Computed values

PbTi2SnSe6 in P4/mmm by DFT-PBEsol => formation energy -0.5 eV/atom
K2CdCoP2 in Cmce by DFT-PBE => formation energy -0.2 eV/atom
SnCdGe2N4 in Cm by DFT-PBEsol (remark: doubtful) => formation energy 0.1 eV/atom
MgPbO2 in P4/nmm by SevenNet-l3i5 (machine-learned potential) (remark: doubtful: it includes the strain energy of another functional's geometry) => formation energy -1.7 eV/atom
Pt4Pd in R-3m by SCAN (remark: doubtful: it includes the strain energy of another functional's geometry) => formation energy 0.0 eV/atom
clinocervantite (SbO2) by DFT-PBE => formation energy -1.1 eV/atom [experiment: Sb2O4 (cervantite, Pna21): formation enthalpy -907.5 kJ/mol (298.15 K)]
Ge7Si in Cm by DFT-PBEsol => formation energy 0.0 eV/atom
SnGeTe2 in Pmn21 by rVV10 => formation energy -0.2 eV/atom